First-principles data

At the B3LYP-D4/C-PCM with 12 explicit outer waters level, [Ru(C2O4)2(OH)(H2O)]²⁻(aq) (octahedral, doublet, ligand bound by 4 carboxyl O; ligand, in any protonation state: oxalate) shows a mean bond length from Ru to the ligand's carboxyl O of 2.061 Å, a mean bond length from Ru to hydroxide of 1.958 Å, a mean bond length from Ru to water of 2.126 Å, a number of hydrogen bonds donated to the outer waters of 3 and a number of hydrogen bonds accepted from the outer waters of 9.